DFT results

## formation of CH2CCHCC* and H* from adsorbed CH2CCHCCH on (010)-oriented ScSi with Sc/Si surface termination (Miller indices for c < a < b)
harmonic transition-state theory on r2SCAN+rVV10//rev-vdW-DF2 results
remark: the same calculation in rev-vdW-DF2 missed its lab check on barriers
log10 of the forward rate constant in s⁻¹ (200 °C): -1.8
log10 of the forward rate constant in s⁻¹ (300 °C): 0.9
log10 of the forward rate constant in s⁻¹ (400 °C): 2.9
log10 of the backward rate constant in s⁻¹ (300 °C, per site at unit coverages): 3.7
log10 of the reaction probability per collision from the gas (300 °C): 0.0

## the reaction AlH(CH3)Cl* → AlH(CH3)* + Cl* on Al/Ru-terminated RuAl(110)
harmonic transition-state theory on optB88-vdW//rev-vdW-DF2 results
remark: the same calculation in rev-vdW-DF2 missed its lab check on barriers
log10 of the forward rate constant in s⁻¹ (200 °C): 11.4
log10 of the forward rate constant in s⁻¹ (300 °C): 11.6
log10 of the forward rate constant in s⁻¹ (400 °C): 11.8
log10 of the backward rate constant in s⁻¹ (300 °C, per site at unit coverages): 10.7
log10 of the reaction probability per collision from the gas (300 °C): 0.0

## surface reaction Rh(hfac)(CO)2* -> Rh(CF3C(O)CC(CF3)O)(CO)2* + H* over the (211) facet of Rh precovered with 11.2 B per nm², 1.78 nm² cell, hfac: hexafluoroacetylacetonate
harmonic transition-state theory on r2SCAN+rVV10//rev-vdW-DF2 results
remark: the same calculation in rev-vdW-DF2 missed its lab check on clean surfaces' barriers; the surface itself rearranges; the slab's lower magnetic state isn't used; may be too fast, as any rise to the separated fragments isn't counted
log10 of the forward rate constant in s⁻¹ (200 °C): 3.2
log10 of the forward rate constant in s⁻¹ (300 °C): 4.8
log10 of the forward rate constant in s⁻¹ (400 °C): 6.0
log10 of the reaction probability per collision from the gas (300 °C): 0.0

## reaction Ni(dmap)* → Ni* + dmap* on Al/Ni-terminated NiAl(110) precovered with 5.3 Al(CH3) per nm², 0.94 nm² cell, dmap: 1-dimethylamino-2-propoxide
harmonic transition-state theory on r2SCAN+rVV10//rev-vdW-DF2 results
remark: the same calculation in rev-vdW-DF2 missed its lab check on clean surfaces' barriers; the saddle has no imaginary mode on a rigid slab; a lower path may have been missed; DFT didn't follow the whole path
log10 of the forward rate constant in s⁻¹ (200 °C): 6.9
log10 of the forward rate constant in s⁻¹ (300 °C): 8.0
log10 of the forward rate constant in s⁻¹ (400 °C): 8.7

## AlH(CH3)2Cl* dissociating to Al(CH3)2Cl* + H* on Al/Cu-terminated η2-CuAl(001) (b < c < a)
harmonic transition-state theory on r2SCAN+rVV10//rev-vdW-DF2 results
remark: the same calculation in rev-vdW-DF2 missed its lab check on barriers
log10 of the forward rate constant in s⁻¹ (200 °C): 5.8
log10 of the forward rate constant in s⁻¹ (300 °C): 6.9
log10 of the forward rate constant in s⁻¹ (400 °C): 7.7
log10 of the backward rate constant in s⁻¹ (300 °C, per site at unit coverages): 7.2

## dissociation of Nb(CH3)3Cl2* into Nb(CH3)2Cl2* and CH3* on the Si-terminated NbSi2(10-12) slab precovered by N(CH3)2 at 3.3 per nm², slab cell with a surface area of 1.53 nm²
harmonic transition-state theory on r2SCAN+rVV10//rev-vdW-DF2 results
remark: the same calculation in rev-vdW-DF2 missed its lab check on clean surfaces' barriers; the layer rearranges into a higher form than its reference, and a lower one may exist; the search may have missed a lower arrangement of the layer; may be too fast, as any rise to the separated fragments isn't counted
log10 of the forward rate constant in s⁻¹ (200 °C): 10.9
log10 of the forward rate constant in s⁻¹ (300 °C): 11.3
log10 of the forward rate constant in s⁻¹ (400 °C): 11.6
log10 of the reaction probability per collision from the gas (300 °C, if the layer doesn't block it): -2.9

## CH3CH2OH* → CH2CH2OH* + H* on Ru(0001) at an hfac precoverage of 1.3 nm⁻², 1.59 nm² cell, hfac: hexafluoroacetylacetonate
harmonic transition-state theory on RPBE//rev-vdW-DF2 results
log10 of the forward rate constant in s⁻¹ (200 °C): 3.4
log10 of the forward rate constant in s⁻¹ (300 °C): 4.9
log10 of the forward rate constant in s⁻¹ (400 °C): 6.0
log10 of the backward rate constant in s⁻¹ (300 °C, per site at unit coverages): 6.9

## reaction Ni(Me-amd)2* + H* → Ni(Me-amd)* + HMe-amd* on Ni(111), HMe-amd: N,N'-dimethylacetamidine, Me-amd: N,N'-dimethylacetamidinate
harmonic transition-state theory on optB88-vdW//rev-vdW-DF2 results
remark: the same calculation in rev-vdW-DF2 missed its lab check on barriers; the saddle is only one stage's, and another may be higher; DFT didn't follow the whole path
log10 of the forward rate constant in s⁻¹ (200 °C, per site at unit coverages): 0.0
log10 of the forward rate constant in s⁻¹ (300 °C, per site at unit coverages): 2.7
log10 of the forward rate constant in s⁻¹ (400 °C, per site at unit coverages): 4.7
log10 of the backward rate constant in s⁻¹ (300 °C, per site at unit coverages): 6.0

## the reaction CH3OH* → CH2OH* + H* on Al-terminated D023-ZrAl3(110)
harmonic transition-state theory on rev-vdW-DF2 results
remark: this method missed its lab check on barriers
log10 of the forward rate constant in s⁻¹ (200 °C): -3.1
log10 of the forward rate constant in s⁻¹ (300 °C): -0.4
log10 of the forward rate constant in s⁻¹ (400 °C): 1.5
log10 of the backward rate constant in s⁻¹ (300 °C, per site at unit coverages): -1.7
log10 of the reaction probability per collision from the gas (300 °C): -10.0

## reaction N2H4* → 2 NH2* on Ir(211) precovered with 1.6 hfac per nm², 1.82 nm² cell, hfac: hexafluoroacetylacetonate
harmonic transition-state theory on optB88-vdW//rev-vdW-DF2 results
remark: the same calculation in rev-vdW-DF2 missed its lab check on clean surfaces' barriers
log10 of the forward rate constant in s⁻¹ (200 °C): 11.7
log10 of the forward rate constant in s⁻¹ (300 °C): 12.0
log10 of the forward rate constant in s⁻¹ (400 °C): 12.2
log10 of the backward rate constant in s⁻¹ (300 °C, per site at unit coverages): -5.9

## reaction Ni(cyclo[CCHCHCHCH])(Cp)* → Ni(Cp)* + cyclo[CCHCHCHCH]* on Ni/Si-terminated NiSi(010) (axes b < a < c)
harmonic transition-state theory on rev-vdW-DF2 results
remark: this method missed its lab check on barriers; an adsorbate's ring lies on the surface, and has nearly left its metal; the surface itself rearranges; the barrier may be far too high, as the path may not begin at the reactant's lowest pose
log10 of the forward rate constant in s⁻¹ (200 °C): 8.7
log10 of the forward rate constant in s⁻¹ (300 °C): 9.5
log10 of the forward rate constant in s⁻¹ (400 °C): 10.1

## the reaction CH3OH* → CH2OH* + H* on Mo(110) precovered with 2.3 acac per nm², 1.75 nm² cell, acac: acetylacetonate
harmonic transition-state theory on optB88-vdW//rev-vdW-DF2 results
remark: the same calculation in rev-vdW-DF2 missed its lab check on clean surfaces' barriers; the layer has a lower arrangement that the search missed; the barrier may be too high, as the path starts above the reactants' lowest state
log10 of the forward rate constant in s⁻¹ (200 °C): 1.1
log10 of the forward rate constant in s⁻¹ (300 °C): 3.1
log10 of the forward rate constant in s⁻¹ (400 °C): 4.6
log10 of the backward rate constant in s⁻¹ (300 °C, per site at unit coverages): 3.6

## elementary step Si(CH3)2(N(C(CH3)(NCH3))(CH3))(ads) → Me-amd(ads) + Si(CH3)2(ads) on the Co(0001) surface, Me-amd: N,N'-dimethylacetamidinate
harmonic transition-state theory on r2SCAN+rVV10//rev-vdW-DF2 results
remark: the same calculation in rev-vdW-DF2 missed its lab check on barriers
log10 of the forward rate constant in s⁻¹ (200 °C): 9.3
log10 of the forward rate constant in s⁻¹ (300 °C): 9.9
log10 of the forward rate constant in s⁻¹ (400 °C): 10.4
log10 of the backward rate constant in s⁻¹ (300 °C, per site at unit coverages): 8.3

## HCl_ads + O_ads → OH_ads + Cl_ads on silicon-terminated PtSi(011) (indexed with b < a < c)
harmonic transition-state theory on optB88-vdW//rev-vdW-DF2 results
remark: the same calculation in rev-vdW-DF2 missed its lab check on barriers; the surface itself rearranges
log10 of the forward rate constant in s⁻¹ (200 °C, per site at unit coverages): 8.3
log10 of the forward rate constant in s⁻¹ (300 °C, per site at unit coverages): 8.9
log10 of the forward rate constant in s⁻¹ (400 °C, per site at unit coverages): 9.3
log10 of the backward rate constant in s⁻¹ (300 °C, per site at unit coverages): -9.6

## reaction Ti(N(CH3)2)4* → Ti(N(CH3)2)3* + N(CH3)2* on Si/Ti-terminated C54-TiSi2(131) (axes a < b < c)
harmonic transition-state theory on rev-vdW-DF2 results
remark: this method missed its lab check on barriers; no saddle, as the path falls straight to the products
log10 of the forward rate constant in s⁻¹ (200 °C): 12.7
log10 of the forward rate constant in s⁻¹ (300 °C): 12.9
log10 of the forward rate constant in s⁻¹ (400 °C): 13.1
log10 of the backward rate constant in s⁻¹ (300 °C, per site at unit coverages): -4.5
log10 of the reaction probability per collision from the gas (300 °C): 0.0

## reaction H2* → 2 H* on Ru/Si-terminated CsCl-type RuSi(110) precovered with 14.4 H per nm², slab cell with a surface area of 0.97 nm²
harmonic transition-state theory on RPBE//rev-vdW-DF2 results
remark: getting through the layer probably has a higher barrier
log10 of the forward rate constant in s⁻¹ (200 °C): 8.3
log10 of the forward rate constant in s⁻¹ (300 °C): 8.6
log10 of the forward rate constant in s⁻¹ (400 °C): 8.8
log10 of the backward rate constant in s⁻¹ (300 °C, per site at unit coverages): 12.4
log10 of the reaction probability per collision from the gas (300 °C, if the layer doesn't block it): -3.7

## elementary step TiI4* → TiI3* + I* on the Al termination of Al3Ti(110) at 17.9 nm⁻² Ti precoverage, slab cell with a surface area of 1.4 nm²
harmonic transition-state theory on optB88-vdW//rev-vdW-DF2 results
remark: the same calculation in rev-vdW-DF2 missed its lab check on clean surfaces' barriers; the program warned about an electronic state; it may split as it lands; may be too fast, as any rise to the separated fragments isn't counted
log10 of the forward rate constant in s⁻¹ (200 °C): 12.3
log10 of the forward rate constant in s⁻¹ (300 °C): 12.3
log10 of the forward rate constant in s⁻¹ (400 °C): 12.3

## Al(C2H5)F2(a) → AlF2(a) + C2H5(a) at the Al-terminated Ni2Al3(10-11) surface
harmonic transition-state theory on RPBE//rev-vdW-DF2 results
log10 of the forward rate constant in s⁻¹ (200 °C): 5.2
log10 of the forward rate constant in s⁻¹ (300 °C): 6.4
log10 of the forward rate constant in s⁻¹ (400 °C): 7.3
log10 of the backward rate constant in s⁻¹ (300 °C, per site at unit coverages): 8.6
log10 of the reaction probability per collision from the gas (300 °C): 0.0

## adsorbed Si2H6 reacting with adsorbed Cl to give adsorbed SiH3SiH2 plus adsorbed HCl on the Si-terminated (110) surface of Mo3Si precovered with 8.9 Cl per nm², slab cell with a surface area of 1.35 nm²
harmonic transition-state theory on rev-vdW-DF2 results
remark: this method missed its lab check on clean surfaces' barriers; an adsorbed state may be short-lived; the layer rearranges into a higher form than its reference, and a lower one may exist; the barrier may be too high, as the path starts above the reactants' lowest state; the surface itself rearranges
log10 of the forward rate constant in s⁻¹ (200 °C, per site at unit coverages): -6.0
log10 of the forward rate constant in s⁻¹ (300 °C, per site at unit coverages): -3.1
log10 of the forward rate constant in s⁻¹ (400 °C, per site at unit coverages): -1.1

## reaction Co(cyclo[C(CHCH3)CHCHCHCH])(EtCp)* → Co(EtCp)* + cyclo[C(CHCH3)CHCHCHCH]* on Si-terminated CoSi2(111) precovered with 16.1 Si per nm², slab cell with a surface area of 1.49 nm²
harmonic transition-state theory on r2SCAN+rVV10//rev-vdW-DF2 results
remark: the same calculation in rev-vdW-DF2 missed its lab check on clean surfaces' barriers; DFT didn't follow the whole path
log10 of the forward rate constant in s⁻¹ (200 °C): -1.9
log10 of the forward rate constant in s⁻¹ (300 °C): 0.9
log10 of the forward rate constant in s⁻¹ (400 °C): 2.8
log10 of the backward rate constant in s⁻¹ (300 °C, per site at unit coverages): -13.1

## the reaction SiH2Cl2* → SiHCl2* + H* on Si-terminated TaSi2(10-12) precovered with 11.8 Si per nm², 1.53 nm² cell
harmonic transition-state theory on RPBE//rev-vdW-DF2 results
remark: the reactant is unbound in this method, so this means little
log10 of the forward rate constant in s⁻¹ (200 °C): 4.0
log10 of the forward rate constant in s⁻¹ (300 °C): 5.4
log10 of the forward rate constant in s⁻¹ (400 °C): 6.5

## the reaction Al(CH3CH(CH2)CH3)(acac)* → Al(acac)* + CH3CH(CH2)CH3* on Al/Cu-terminated θ-CuAl2(101), acac: acetylacetonate
harmonic transition-state theory on RPBE//rev-vdW-DF2 results
log10 of the forward rate constant in s⁻¹ (200 °C): 1.3
log10 of the forward rate constant in s⁻¹ (300 °C): 3.3
log10 of the forward rate constant in s⁻¹ (400 °C): 4.7
log10 of the backward rate constant in s⁻¹ (300 °C, per site at unit coverages): 6.8

## SiH3N(CH3)2* splitting into N(CH3)2* and SiH3* on the (112) facet of tetragonal WSi2, Si-terminated, with 14.5 Si per nm² preadsorbed, slab cell with a surface area of 1.24 nm²
harmonic transition-state theory on r2SCAN+rVV10//rev-vdW-DF2 results
remark: the same calculation in rev-vdW-DF2 missed its lab check on clean surfaces' barriers; the search may have missed a lower arrangement of the layer; may be too fast, as any rise to the separated fragments isn't counted
log10 of the forward rate constant in s⁻¹ (200 °C): 7.1
log10 of the forward rate constant in s⁻¹ (300 °C): 8.1
log10 of the forward rate constant in s⁻¹ (400 °C): 8.7
log10 of the reaction probability per collision from the gas (300 °C): -0.1